compound & symmetry & theory & result \\
\hline
Ra$_{2}$CuO$_{6}$H$_{6}$ & P2$_{1}$/c, No. 14 & r²SCAN+U & electron occupation of the 3d subshell per copper atom 9.2; VBM-referenced center of mass of the occupied Cu 3d partial DOS -3.30 eV; electron occupation of the 2p subshell per oxygen atom 5.2; VBM-referenced center of mass of the occupied O 2p partial DOS -2.73 eV; electron occupation of the 1s subshell per hydrogen atom 0.3; VBM-referenced center of mass of the occupied H 1s partial DOS -5.54 eV \\
tetragonal Ti$_{8}$Rh$_{3}$Pd & P4/mmm & r²SCAN & electron occupation of the 3d subshell per titanium atom 2.9; E$_{F}$-referenced center of mass of the occupied Ti 3d partial DOS -1.65 eV; electron occupation of the 4d subshell per rhodium atom 8.3; E$_{F}$-referenced center of mass of the occupied Rh 4d partial DOS -3.46 eV; electron occupation of the 4d subshell per palladium atom 9.2; E$_{F}$-referenced center of mass of the occupied Pd 4d partial DOS -4.11 eV \\
monoclinic CoNi$_{2}$Pt$_{8}$ & C2/m & r²SCAN & electron occupation of the 3d subshell per cobalt atom 7.6; E$_{F}$-referenced center of mass of the occupied Co 3d partial DOS -2.75 eV; electron occupation of the 3d subshell per nickel atom 8.7; E$_{F}$-referenced center of mass of the occupied Ni 3d partial DOS -2.15 eV; electron occupation of the 5d subshell per platinum atom 9.0; E$_{F}$-referenced center of mass of the occupied Pt 5d partial DOS -3.58 eV \\
triclinic Pb$_{2}$HgCrO$_{6}$ & P$\bar{1}$ & r²SCAN+rVV10 & electron occupation of the 3d subshell per chromium atom 3.9; VBM-referenced center of mass of the occupied Cr 3d partial DOS -4.48 eV; electron occupation of the 2p subshell per oxygen atom 4.8; VBM-referenced center of mass of the occupied O 2p partial DOS -2.82 eV \\
ZnInCl3 & P1 & r²SCAN+rVV10 & electron occupation of the 3d subshell per zinc atom 10; VBM-referenced center of mass of the occupied Zn 3d partial DOS -6.10 eV; electron occupation of the 5s subshell per indium atom 1.9; VBM-referenced center of mass of the occupied In 5s partial DOS -1.80 eV; electron occupation of the 5p subshell per indium atom 0.8; electron occupation of the 3p subshell per chlorine atom 5.6 \\
monoclinic Ca$_{3}$In$_{2}$Si$_{4}$ & C2/m & r²SCAN & electron occupation of the 5s subshell per indium atom 1.1; E$_{F}$-referenced center of mass of the occupied In 5s partial DOS -6.52 eV; electron occupation of the 5p subshell per indium atom 2.2; E$_{F}$-referenced center of mass of the occupied In 5p partial DOS -4.14 eV; electron occupation of the 3p subshell per silicon atom 3.4; E$_{F}$-referenced center of mass of the occupied Si 3p partial DOS -2.81 eV \\
Mg2IrGe & P63/mmc & r²SCAN & electron occupation of the 5d subshell per iridium atom 8.4; E$_{F}$-referenced center of mass of the occupied Ir 5d partial DOS -2.82 eV; electron occupation of the 4s subshell per germanium atom 1.6; E$_{F}$-referenced center of mass of the occupied Ge 4s partial DOS -9.29 eV; electron occupation of the 4p subshell per germanium atom 3.4; E$_{F}$-referenced center of mass of the occupied Ge 4p partial DOS -3.65 eV \\
C12H14Cl2N2Pd & P-1 & r²SCAN+rVV10 & electron occupation of the 2p subshell per carbon atom 2.8; VBM-referenced center of mass of the occupied C 2p partial DOS -5.03 eV; electron occupation of the 3p subshell per chlorine atom 5.6; VBM-referenced center of mass of the occupied Cl 3p partial DOS -1.70 eV \\